| crystal | space group | case | theory | remark | result |
|---|---|---|---|---|---|
| 4H-SiC | - | molybdenum substitutional on carbon, 4H polytype, hexagonal (h) C site, neutral, Mo relaxed off the site, like an interstitial beside a vacancy, 1e20 defects/cm³ | r²SCAN + T-matrix and Boltzmann transport | this method missed its lab check | mean phonon scattering rate at 2 THz due solely to defect-induced IFC changes 0.32 ns⁻¹; mean phonon scattering rate at 3 THz due solely to defect-induced IFC changes 1.7 ns⁻¹; mean phonon scattering rate at 4 THz due solely to defect-induced IFC changes 6.1 ns⁻¹; mean phonon scattering rate at 6 THz due solely to defect-induced IFC changes 64 ns⁻¹; mean phonon scattering rate at 8 THz due solely to defect-induced IFC changes 200 ns⁻¹; mean phonon scattering rate at 12 THz due solely to defect-induced IFC changes 160 ns⁻¹ |
| wurtzite AlN | P6₃mc, #186 | cobalt substitutional on aluminum, charge -1, 3 unpaired electrons, no free-carrier scattering, 1e20 defects/cm³ | HSE06 (partly with r²SCAN force constants) + T-matrix and Boltzmann transport | the same calculation in r2SCAN missed its lab check on dopants that give free carriers; the defect's scattering is probably a little low; leaves out scattering by the defect's spin or reorientation | mean phonon scattering rate at 2 THz due solely to defect-induced IFC changes 0.13 ns⁻¹; mean phonon scattering rate at 3 THz due solely to defect-induced IFC changes 0.69 ns⁻¹; mean phonon scattering rate at 4 THz due solely to defect-induced IFC changes 2.4 ns⁻¹; mean phonon scattering rate at 6 THz due solely to defect-induced IFC changes 34 ns⁻¹; mean phonon scattering rate at 8 THz due solely to defect-induced IFC changes 68 ns⁻¹; mean phonon scattering rate at 12 THz due solely to defect-induced IFC changes 54 ns⁻¹ |
| monoclinic Ga₂O₃ | - | aluminum substitutional on gallium, tetrahedral Ga site, neutral, 1e20 defects/cm³ | HSE06 (partly with r²SCAN force constants) + T-matrix and Boltzmann transport | the same calculation in r2SCAN missed its lab check | mean phonon scattering rate at 1.5 THz due solely to defect-induced IFC changes 0.038 ns⁻¹; mean phonon scattering rate at 2 THz due solely to defect-induced IFC changes 0.18 ns⁻¹; mean phonon scattering rate at 3 THz due solely to defect-induced IFC changes 0.87 ns⁻¹; mean phonon scattering rate at 4 THz due solely to defect-induced IFC changes 7.2 ns⁻¹; mean phonon scattering rate at 6 THz due solely to defect-induced IFC changes 8.2 ns⁻¹ |
| wurtzite ZnO | P6₃mc, #186 | aluminum substitutional on zinc, charge +1, no free-carrier scattering, 1e20 defects/cm³ | PBEsol (partly with r²SCAN force constants) + T-matrix and Boltzmann transport | the same calculation in r2SCAN missed its lab check on dopants that give free carriers; the defect's scattering is probably a little low; the longest shear waves are probably too slow | mean phonon scattering rate at 0.5 THz due solely to defect-induced IFC changes 0.016 ns⁻¹; mean phonon scattering rate at 1 THz due solely to defect-induced IFC changes 0.21 ns⁻¹ |